Relaxed structures from a DFT study of As on In's site at the In core of the 90° Shockley partial in InP (F-43m)

They can include metastable forms and reference structures, such as a clean host or a free molecule. Learned potentials proposed many of the starting structures, and made any amorphous part.

The defect in the dipole's cell (AsIn287P288), relaxed in r2SCAN:
576
Lattice="20.4103 -20.5032 0.021 22.9027 20.5032 -0.0398 0 0 16.707" pbc="T T T"
In 23.616 -16.66 0.016
P 11.42 -10.66 0.02
In 30.704 -6.434 0.019
In 8.965 -6.345 0.009
P 30.785 -3.867 0.002
P 37.696 -3.937 -0.005
P 8.878 -3.785 0.012
In 3.967 -2.981 0.008
In 1.117 0.426 0.007
P 36.878 2.936 -0.009
P 17.391 6.335 0.002
P 24.597 6.421 -0.011
P 31.885 6.364 0.036
In 19.786 7.225 -0.012
In 27.019 7.27 -0.004
In 34.308 7.259 -0.009
P 12.649 9.779 -0.015
P 19.822 9.788 0
P 27.057 9.832 -0.008
In 15.043 10.614 0.029
In 22.218 10.67 -0.013
In 29.477 10.695 0.005
P 22.178 13.232 -0.018
P 29.453 13.26 -0.016
In 17.393 14.017 -0.007
In 24.583 14.096 -0.023
In 19.641 17.489 -0.033
P 3.544 -0.442 0.078
In 8.278 0.412 0.069
P 14.888 2.93 0.134
In 31.868 3.785 0.109
P 15.008 13.164 0.084
In 33.188 -3.091 0.283
As 14.333 0.65 0.389
P 33.937 -0.619 0.896
P 36.009 -0.632 1.74
In 11.995 0.733 1.725
P 12.729 -3.705 1.932
In 12.672 -6.289 2.024
In 15.223 -2.863 1.978
P 30.059 -0.498 1.999
P 22.946 -0.43 2.038
P 15.711 -0.281 2.045
In 25.387 0.446 1.98
In 40.852 0.447 2.04
In 18.19 0.453 1.993
In 9.055 7.293 2.045
In 23.227 17.508 2.049
P 22.846 20.055 2.049
P 17.624 -17.507 2.089
In 20.035 -16.648 2.096
P 19.912 -14.094 2.091
P 27.078 -14.058 2.076
In 15.031 -13.259 2.096
In 22.319 -13.241 2.093
P 15.036 -10.678 2.088
P 22.286 -10.685 2.081
P 29.445 -10.67 2.08
In 31.859 -9.905 2.087
In 10.216 -9.756 2.112
In 17.462 -9.81 2.087
In 24.685 -9.822 2.086
P 31.847 -7.365 2.088
P 24.723 -7.267 2.075
P 10.231 -7.168 2.1
P 17.517 -7.241 2.078
In 19.948 -6.402 2.076
In 27.121 -6.42 2.079
P 27.232 -3.862 2.064
P 5.232 -3.811 2.107
P 20.103 -3.843 2.072
In 36.519 -3.146 2.098
In 22.527 -2.97 2.062
In 29.628 -3.04 2.087
In 7.656 -2.905 2.139
In 4.805 0.43 2.137
P 4.39 2.974 2.08
P 18.492 2.988 2.093
P 25.706 2.993 2.053
P 11.347 3.157 2.085
In 35.546 3.725 2.077
In 28.162 3.825 2.067
In 6.75 3.899 2.051
In 20.895 3.851 2.068
In 13.732 3.976 2.149
P 35.509 6.322 2.066
P 20.992 6.406 2.08
P 28.242 6.393 2.077
P 13.83 6.5 2.103
In 16.246 7.244 2.089
In 30.676 7.243 2.128
In 23.395 7.278 2.076
P 16.247 9.791 2.111
P 23.433 9.836 2.078
P 30.707 9.825 2.093
In 18.635 10.651 2.088
In 25.845 10.698 2.077
P 18.587 13.205 2.09
P 25.815 13.26 2.069
In 20.972 14.08 2.072
In 28.232 14.132 2.074
P 20.84 16.637 2.056
In 34.228 -6.547 2.218
P 33.036 2.886 2.246
P 7.268 -0.364 2.269
P 34.171 -4.008 2.402
In 32.36 0.416 2.644
P 12.304 -0.43 3.984
In 28.837 0.427 4.032
In 37.089 0.427 3.99
P 13.861 -7.169 4.145
In 16.302 -6.317 4.141
P 23.693 -3.849 4.148
P 16.402 -3.733 4.118
In 18.891 -2.96 4.142
In 11.622 -2.903 4.106
P 19.275 -0.419 4.139
P 26.452 -0.44 4.113
P 39.568 -0.44 4.057
In 21.735 0.432 4.125
P 36.85 2.97 4.147
In 39.289 3.841 4.13
In 24.494 3.852 4.143
P 24.442 16.649 4.142
In 19.641 17.523 4.131
P 21.226 -17.521 4.183
In 23.626 -16.662 4.192
P 16.276 -14.102 4.177
P 23.505 -14.109 4.182
In 25.898 -13.25 4.184
In 18.697 -13.243 4.176
P 11.423 -10.673 4.191
P 18.677 -10.683 4.166
P 25.854 -10.699 4.174
In 28.248 -9.867 4.174
In 13.837 -9.756 4.167
In 21.093 -9.832 4.169
P 21.144 -7.274 4.157
P 28.251 -7.326 4.169
In 30.665 -6.595 4.184
In 23.549 -6.405 4.161
In 9.028 -6.241 4.194
P 30.648 -4.071 4.159
P 37.707 -3.908 4.2
P 9.054 -3.635 4.206
In 3.944 -2.988 4.185
In 26.096 -2.987 4.15
P 3.549 -0.444 4.18
In 1.142 0.432 4.153
P 29.358 2.948 4.177
P 14.904 3 4.181
P 22.073 2.981 4.151
P 7.846 3.109 4.176
In 17.3 3.838 4.178
In 10.208 3.997 4.2
P 17.404 6.392 4.186
P 24.608 6.416 4.156
P 31.88 6.354 4.24
P 10.236 6.527 4.154
In 19.801 7.247 4.173
In 34.311 7.243 4.161
In 12.641 7.307 4.195
In 27.028 7.279 4.16
P 12.638 9.842 4.183
P 19.828 9.803 4.175
P 27.077 9.848 4.161
In 15.054 10.606 4.208
In 22.223 10.675 4.168
In 29.499 10.732 4.172
P 22.177 13.233 4.161
P 29.507 13.313 4.158
In 17.397 14.038 4.184
In 24.579 14.094 4.155
In 14.686 0.44 4.265
In 31.851 3.774 4.328
P 15.03 13.147 4.26
In 8.359 0.596 4.42
In 32.935 -3.128 4.481
P 32.265 -0.638 5.117
In 10.817 0.607 5.742
P 30.186 -0.634 5.94
P 36.13 -0.503 6.136
In 40.824 0.432 6.148
In 17.476 -9.798 6.243
P 17.522 -7.233 6.214
In 19.952 -6.4 6.236
P 27.198 -3.896 6.249
P 20.102 -3.844 6.216
In 29.592 -3.128 6.233
In 22.527 -2.975 6.231
P 22.93 -0.433 6.207
In 25.344 0.459 6.216
P 25.685 3.003 6.241
P 11.418 3.059 6.217
In 20.889 3.839 6.241
In 28.126 3.854 6.237
In 23.402 7.266 6.247
In 25.844 10.682 6.25
P 25.803 13.241 6.242
In 20.975 14.093 6.246
In 28.217 14.104 6.241
P 20.837 16.653 6.224
In 23.226 17.523 6.227
P 22.856 20.073 6.197
P 17.599 -17.519 6.262
In 20.018 -16.663 6.269
P 19.901 -14.105 6.266
P 27.073 -14.061 6.292
In 22.311 -13.254 6.271
In 15.072 -13.218 6.266
P 15.053 -10.65 6.25
P 22.279 -10.696 6.26
P 29.443 -10.659 6.274
In 31.851 -9.872 6.301
In 10.217 -9.766 6.279
In 24.678 -9.832 6.26
P 24.712 -7.279 6.252
P 31.846 -7.333 6.301
P 10.231 -7.18 6.278
In 27.112 -6.449 6.26
In 12.672 -6.302 6.265
P 5.199 -3.846 6.267
P 12.74 -3.719 6.276
In 36.511 -3.052 6.273
In 7.609 -2.922 6.276
In 15.245 -2.912 6.275
P 6.987 -0.435 6.344
In 4.62 0.423 6.313
In 18.124 0.429 6.276
P 4.366 2.98 6.274
P 18.483 2.975 6.256
In 35.638 3.845 6.276
In 6.734 3.891 6.292
In 13.805 3.887 6.282
P 13.827 6.436 6.263
P 20.999 6.399 6.256
P 28.23 6.414 6.257
P 35.557 6.406 6.251
In 16.228 7.249 6.279
In 9.049 7.302 6.257
In 30.661 7.267 6.303
P 16.242 9.796 6.299
P 23.433 9.826 6.253
P 30.7 9.84 6.268
In 18.636 10.647 6.264
P 18.596 13.198 6.264
In 34.241 -6.534 6.364
P 15.671 -0.381 6.428
P 33.22 2.938 6.428
P 34.195 -3.989 6.48
In 33.849 0.462 6.818
P 10.562 -0.435 8.095
P 26.652 -0.431 8.224
In 29.136 0.436 8.173
In 37.365 0.403 8.171
P 18.672 -10.675 8.336
In 13.844 -9.8 8.349
In 21.089 -9.825 8.344
P 21.139 -7.266 8.328
P 13.897 -7.232 8.325
In 16.34 -6.403 8.326
In 23.547 -6.399 8.336
P 16.494 -3.854 8.303
P 23.699 -3.838 8.32
In 18.937 -2.991 8.32
In 26.104 -2.957 8.326
In 11.274 -2.904 8.274
P 19.388 -0.46 8.291
P 39.753 -0.454 8.283
In 21.785 0.438 8.299
P 36.877 2.935 8.345
P 7.925 2.98 8.348
P 22.075 2.988 8.332
P 29.392 2.978 8.303
In 10.281 3.902 8.318
In 24.49 3.865 8.331
In 39.291 3.854 8.325
P 10.247 6.449 8.325
P 24.6 6.42 8.342
In 19.832 7.28 8.347
In 27.02 7.267 8.349
In 34.306 7.253 8.344
P 27.054 9.828 8.345
In 22.238 10.692 8.342
P 22.184 13.25 8.336
P 29.441 13.248 8.339
In 17.394 14.023 8.348
In 24.589 14.104 8.332
P 24.455 16.66 8.316
In 19.642 17.493 8.321
P 21.21 -17.522 8.364
In 23.605 -16.658 8.378
P 16.278 -14.091 8.359
P 23.505 -14.099 8.365
In 18.699 -13.236 8.353
In 25.888 -13.201 8.365
P 11.417 -10.667 8.373
P 25.871 -10.651 8.355
In 28.271 -9.809 8.36
P 28.302 -7.257 8.356
In 8.953 -6.366 8.37
In 30.706 -6.437 8.382
P 30.786 -3.869 8.36
P 37.697 -3.932 8.35
P 8.854 -3.812 8.373
In 3.964 -2.979 8.365
P 3.532 -0.442 8.438
In 1.108 0.427 8.365
In 8.17 0.402 8.426
P 14.999 3.112 8.367
In 17.378 3.895 8.354
P 17.442 6.44 8.36
P 31.882 6.362 8.388
In 12.648 7.254 8.356
P 12.646 9.795 8.352
P 19.843 9.831 8.355
In 15.042 10.624 8.389
In 29.473 10.686 8.359
P 15.008 13.172 8.44
In 14.527 0.599 8.537
In 31.867 3.783 8.461
In 33.189 -3.093 8.638
P 33.937 -0.62 9.252
In 12.063 0.596 9.864
P 36.009 -0.633 10.095
P 12.766 -3.716 10.282
P 30.051 -0.495 10.349
In 25.423 0.448 10.314
P 17.62 -17.508 10.445
P 19.906 -14.091 10.445
P 27.08 -14.065 10.436
In 22.313 -13.239 10.449
P 15.035 -10.688 10.444
P 22.28 -10.681 10.436
P 29.446 -10.676 10.441
In 17.466 -9.835 10.433
In 24.679 -9.817 10.442
P 17.526 -7.275 10.422
P 24.717 -7.261 10.429
In 19.949 -6.415 10.421
In 27.115 -6.412 10.435
In 12.679 -6.293 10.381
P 20.115 -3.859 10.41
P 27.226 -3.854 10.418
In 22.533 -2.971 10.408
In 29.624 -3.036 10.44
In 15.303 -2.939 10.376
P 15.937 -0.457 10.38
P 22.999 -0.436 10.358
In 18.307 0.41 10.412
In 40.853 0.447 10.399
P 4.387 2.975 10.437
P 11.427 3.042 10.396
P 18.511 2.972 10.434
P 25.715 2.997 10.407
In 35.544 3.721 10.431
In 20.901 3.847 10.428
In 28.166 3.829 10.419
In 6.753 3.889 10.411
In 13.793 3.936 10.442
P 35.506 6.318 10.421
P 21.006 6.406 10.435
P 28.244 6.396 10.432
In 9.06 7.286 10.405
In 23.405 7.279 10.433
P 23.437 9.838 10.433
P 30.708 9.824 10.448
In 18.636 10.657 10.445
In 25.848 10.698 10.433
P 18.587 13.21 10.446
P 25.813 13.259 10.424
In 20.973 14.084 10.428
In 28.23 14.127 10.431
P 20.84 16.64 10.411
In 23.227 17.51 10.405
P 22.848 20.057 10.413
In 20.03 -16.645 10.454
In 15.028 -13.266 10.45
In 31.863 -9.916 10.464
In 10.217 -9.759 10.467
P 31.848 -7.374 10.453
P 10.236 -7.174 10.454
P 5.225 -3.816 10.463
In 36.518 -3.147 10.454
In 7.65 -2.917 10.502
In 4.782 0.429 10.505
P 13.842 6.47 10.456
In 30.678 7.244 10.483
In 16.247 7.256 10.451
P 16.246 9.802 10.47
In 34.228 -6.548 10.577
P 7.233 -0.381 10.645
P 33.033 2.884 10.599
P 34.17 -4.008 10.76
In 32.354 0.415 10.997
P 12.381 -0.416 12.236
In 37.088 0.426 12.345
In 11.667 -2.871 12.447
P 39.566 -0.442 12.413
In 28.837 0.431 12.386
P 21.225 -17.52 12.54
In 23.626 -16.662 12.549
P 16.273 -14.103 12.534
P 23.502 -14.107 12.537
In 18.694 -13.244 12.534
In 25.895 -13.25 12.535
P 11.421 -10.676 12.547
P 18.673 -10.684 12.526
P 25.849 -10.697 12.528
In 28.243 -9.864 12.526
In 13.834 -9.762 12.523
In 21.087 -9.829 12.525
P 21.138 -7.271 12.514
P 28.245 -7.323 12.523
P 13.864 -7.18 12.501
In 30.66 -6.593 12.539
In 16.32 -6.381 12.503
In 23.541 -6.399 12.515
In 9.038 -6.23 12.546
P 30.643 -4.069 12.513
P 16.458 -3.833 12.489
P 23.688 -3.842 12.504
In 3.943 -2.99 12.542
In 18.914 -2.979 12.489
In 26.091 -2.978 12.505
P 19.476 -0.468 12.479
P 26.452 -0.432 12.471
In 14.831 0.326 12.513
In 1.145 0.432 12.519
In 21.867 0.434 12.474
P 14.935 2.926 12.488
P 22.094 2.989 12.511
P 29.359 2.951 12.532
P 36.848 2.969 12.502
P 7.879 3.084 12.516
In 17.309 3.814 12.517
In 39.287 3.84 12.486
In 10.259 3.942 12.482
In 24.507 3.861 12.5
P 17.409 6.375 12.533
P 24.616 6.423 12.515
P 10.254 6.481 12.493
In 19.8 7.241 12.521
In 34.31 7.241 12.516
In 27.035 7.285 12.517
P 12.647 9.789 12.548
P 19.828 9.798 12.528
P 27.081 9.853 12.517
In 22.222 10.673 12.521
In 29.504 10.737 12.527
P 22.176 13.232 12.515
P 29.515 13.318 12.512
In 17.394 14.033 12.541
In 24.578 14.092 12.51
P 24.441 16.648 12.497
In 19.639 17.521 12.487
P 37.705 -3.913 12.556
P 9.079 -3.626 12.553
P 3.554 -0.446 12.558
P 31.88 6.354 12.595
In 12.666 7.24 12.566
In 15.049 10.596 12.57
P 15.027 13.138 12.618
In 31.851 3.775 12.682
In 32.93 -3.128 12.837
In 8.396 0.567 12.765
P 32.259 -0.637 13.474
In 10.897 0.581 14.033
P 30.181 -0.631 14.296
P 36.126 -0.505 14.489
In 18.19 0.35 14.511
In 40.821 0.431 14.504
P 17.599 -17.519 14.617
In 20.018 -16.661 14.625
P 19.899 -14.103 14.625
P 27.078 -14.069 14.636
In 22.308 -13.25 14.625
In 15.071 -13.216 14.622
P 22.275 -10.692 14.616
P 29.445 -10.671 14.616
P 15.052 -10.65 14.608
In 31.853 -9.883 14.645
In 10.223 -9.753 14.633
In 17.478 -9.803 14.613
In 24.672 -9.828 14.612
P 24.706 -7.274 14.606
P 31.845 -7.342 14.65
P 10.246 -7.165 14.63
P 17.526 -7.244 14.598
In 19.951 -6.398 14.6
In 27.106 -6.445 14.613
In 12.685 -6.264 14.611
P 27.192 -3.891 14.604
P 5.21 -3.842 14.619
P 20.105 -3.843 14.587
P 12.787 -3.683 14.621
In 29.586 -3.124 14.586
In 36.509 -3.054 14.627
In 22.527 -2.971 14.593
In 7.624 -2.922 14.618
In 15.319 -2.837 14.575
P 22.964 -0.434 14.6
In 25.366 0.463 14.592
P 18.483 2.923 14.592
P 4.383 2.979 14.621
P 11.403 3.042 14.558
P 25.692 3.008 14.6
In 13.821 3.729 14.614
In 20.872 3.828 14.594
In 35.637 3.846 14.631
In 6.756 3.883 14.623
In 28.131 3.859 14.594
P 13.847 6.314 14.635
P 20.992 6.388 14.607
P 28.235 6.419 14.613
P 35.556 6.407 14.606
In 16.22 7.209 14.626
In 9.055 7.288 14.582
In 23.395 7.263 14.603
P 23.431 9.823 14.607
P 30.706 9.847 14.622
In 18.628 10.628 14.618
In 25.843 10.683 14.605
P 18.592 13.182 14.618
P 25.806 13.243 14.596
In 20.97 14.084 14.601
In 28.222 14.108 14.593
P 20.835 16.645 14.579
In 23.223 17.518 14.582
P 22.852 20.069 14.555
In 34.238 -6.537 14.718
P 7.041 -0.428 14.72
P 15.795 -0.359 14.694
In 4.662 0.423 14.676
In 30.665 7.273 14.658
P 16.237 9.762 14.654
P 34.193 -3.992 14.834
P 33.219 2.94 14.782
In 33.847 0.463 15.171
P 10.723 -0.357 16.473
In 29.134 0.437 16.54
In 37.363 0.403 16.522
In 11.298 -2.863 16.605
P 39.748 -0.457 16.636
P 19.361 -0.446 16.645
P 26.649 -0.43 16.605
In 10.261 3.927 16.642
P 21.218 -17.523 16.714
P 16.279 -14.089 16.714
P 23.508 -14.1 16.713
In 18.699 -13.233 16.714
In 25.891 -13.202 16.707
P 18.673 -10.671 16.706
P 25.871 -10.653 16.701
In 13.845 -9.785 16.702
In 21.089 -9.821 16.704
In 28.272 -9.815 16.701
P 21.138 -7.261 16.693
P 28.303 -7.261 16.702
P 13.896 -7.214 16.676
In 16.332 -6.363 16.688
In 23.547 -6.397 16.697
P 16.477 -3.807 16.665
P 23.697 -3.836 16.684
In 18.929 -2.977 16.683
In 26.103 -2.957 16.686
In 21.763 0.437 16.667
P 7.924 2.98 16.697
P 22.068 2.987 16.685
P 29.393 2.979 16.66
In 17.326 3.764 16.691
In 24.484 3.866 16.685
In 39.292 3.855 16.679
P 10.244 6.466 16.666
In 12.656 7.236 16.682
P 24.457 16.655 16.669
